With SCAN, we obtain for MgIrAgIn [F$\bar{4}$3m] an energy of formation of -0.2 eV per atom.
With HSE06, we obtain for CsRbBr$_{2}$F$_{2}$ [I4mm] an energy of formation of -1.9 eV per atom.